Calculated properties

Calculations on double perovskite strontium copper tellurate with DFT (r2SCAN) yield an elongation of the Wulff shape of 1, a flatness of the minimum-surface-energy crystal shape of 1.01, an average surface energy γ_avg of the Wulff particle of 1.07 J/m^2 and an energy of formation of a 5 nm nanocrystal of -1.915 eV/atom.